DFT results

amorphous form of InGaZnO<sub>4</sub>, Zn atom (bonded to 4 O at 1.89 to 1.95 Å), non-defective cell, melt-quench realization 1 by r²SCAN (remark: such values missed their lab check; a learned potential made the glass) => quadrupole coupling C_Q of ⁶⁷Zn -11.8 MHz, field-gradient asymmetry η 0.82